DFT results

1. BaYAg4 in F-43m, on the lattice of BaYPt4: LDA (VWN) N(E) within ~0.2 eV of EF 0.794 states/eV per atom
2. CoCuTi₄ in P4/mmm, #123: AM05 N(E) within ~0.2 eV of EF 0.683 states/eV per atom, degree of spin polarisation around EF -0.65 %, maximum local spin moment 0.185 μB
3. Ta5Cr4Co in P4/mmm: DFT-PBEsol N(E) within ~0.2 eV of EF 0.780 states/eV per atom
4. Pt₃S₄ in R3̄m, #166, under 1 GPa: DFT (r2SCAN) N(E) within ~0.2 eV of EF 0.287 states/eV per atom
5. FeSi in P21/c: DFT-PBEsol N(E) within ~0.2 eV of EF 0.899 states/eV per atom, degree of spin polarisation around EF -22.05 %, maximum local spin moment 0.802 μB
6. L12 Rh₃Ta: WC N(E) within ~0.2 eV of EF 0.543 states/eV per atom, average Fermi velocity 5.235 10⁵ m/s
7. ordered InP₀.₄Sb₀.₆ in Immm, #71, shear strain of +3.38% between the [100] and [001] directions: DFT-PBEsol N(E) within ~0.2 eV of EF 0.509 states/eV per atom, strain energy 3.166 meV atom⁻¹, shear stress component 1.194 GPa
8. AlTiZn in P6₃/mmc, #194, +2% [11̄00] uniaxial strain, lateral dimensions fixed: DFT (LDA) (remark: doubtful) N(E) within ~0.2 eV of EF 0.511 states/eV per atom
9. omega-phase Ti, +1% [0001] uniaxial strain, lateral dimensions fixed: DFT (r2SCAN) (remark: doubtful: the average over energy may be far from the value at the Fermi level itself, and can even change the other way) N(E) within ~0.2 eV of EF 0.850 states/eV per atom
10. La₂LiMgRu₂Si₄ in C222, #21, biaxially strained by +3% in the (001) plane: r2SCAN+SOC N(E) within ~0.2 eV of EF 0.732 states/eV per atom, strain energy 17.63 meV atom⁻¹, average in-plane stress (tensile positive) 4.790 GPa
11. 1T'-TaTe₂ in C2/m, #12, biaxially strained by +3% in the (100) plane: r2SCAN+D3(BJ) N(E) within ~0.2 eV of EF 0.384 states/eV per atom, strain energy 9.125 meV atom⁻¹, average in-plane stress (tensile positive) 1.696 GPa
12. AlLi₇ in P1̄, #2: hybrid DFT (HSE06) N(E) within ~0.2 eV of EF 0.291 states/eV per atom
13. Au₂InSc₃ in P4/mmm, #123: OFR2 N(E) within ~0.2 eV of EF 0.694 states/eV per atom
14. AlAs₃Ga₃N in P3m1, #156: DFT-PBEsol N(E) within ~0.2 eV of EF 0.080 states/eV per atom, G_Hill 32.65 GPa, aggregate Young's modulus Y (VRH) 86.07 GPa, elastic modulus C11 114.6 GPa, elastic modulus C12 67.79 GPa, elastic modulus C13 43.81 GPa
15. W2B in I4/mcm, -0.75% uniaxial strain along [001]: hybrid DFT (HSE06) N(E) within ~0.2 eV of EF 0.431 states/eV per atom, strain energy 0.957 meV atom⁻¹, applied uniaxial stress (σ > 0 for tension) -3.546 GPa
16. Co₂CuTi₃ in P3̄m1, #164: WC N(E) within ~0.2 eV of EF 1.042 states/eV per atom, degree of spin polarisation around EF 24.89 %, maximum local spin moment 0.638 μB